Calculated properties

| formula | symmetry | case | method | result |
|---|---|---|---|---|
| alpha-copper gallium oxide | - | temperature: 300 | r2SCAN meta-GGA | lattice thermal conductivity along the c axis at 300 K (BTE, r2SCAN) 42.76 W/m-K |
| Cu2MgSiSe2S2 | C2, No. 5 | - | an optimally tuned hybrid (PBE-based) | tuned amount of Fock exchange in the short range 25.7 %; spread of the Wannier function used for tuning 3.57 Å² |